At the PBEsol level, La2ZnPtO6 (R-3, No. 148) shows a mean electron mass of 1.45 m_e. At the PBEsol level, InGaAlSb2As (Cc, No. 9) shows a mean electron mass of 0.03 m_e. According to GAM, In3Al2P2As3 (R3m, No. 160) has a mean electron mass of 0.06 m_e. At the PBEsol level, CuAgHgI4 (I-4, No. 82) shows a mean electron mass of 0.18 m_e. According to TASK, AgAlSiO4 (I-4) has a mean electron mass of 0.51 m_e. At the PBEsol level, SrCdSSe (R3m) shows a mean electron mass of 0.16 m_e. At the PBEsol level, Cu2Al2SeSTe2 (C2, No. 5) shows a mean electron mass of 0.15 m_e. According to r2SCAN, Ba2SrZr3O9 (P3m1) has a mean electron mass of 0.51 m_e. At the r2SCAN level, FrTl2NbS4 (I-42m, No. 121) (remark: doubtful) shows a mean electron mass of 1.29 m_e. At the r2SCAN+SOC level, Cs4Na2PAs (P-6m2) shows a mean electron mass of 0.19 m_e. According to r2SCAN+D4, CuBSSe (I212121) (remark: doubtful) has a mean electron mass of 0.43 m_e. According to PBEsol, Al4NP3 (P3m1, No. 156) has a mean electron mass of 0.19 m_e.